First-principles data

Crystal, Case, Functional, Remark, Smallest bond length d(Hf–O) [Å], Maximum bond distance r_max(Hf–O) [Å], Length of the Hf-F bond to the adsorbed species [Å]
bare m-HfO2(-111) surface, "surface Hf atom (bonded to 6 O, and to F of the adsorbate; 1.4 Å below the adsorbate-free surface's top heavy atom) beside intact adsorbed XeF2, coverage 0.76 per nm²", r²SCAN+rVV10, "at best metastable, as a reacted form is lower", 2.07, 2.17, 2.24